Calculated properties

Compound & Space group & Case & Method & Frequency ω at which the normalized cumulative κ$_L$ of 100 nm grains reaches 50% [cm-1] & Frequency ω at which the normalized cumulative κ$_L$ of 100 nm grains reaches 90% [cm-1] \\
\hline
monoclinic PdSeO$_3$ & P2$_1$/m & at 300 K & r2SCAN+rVV10 & 66 & 223 \\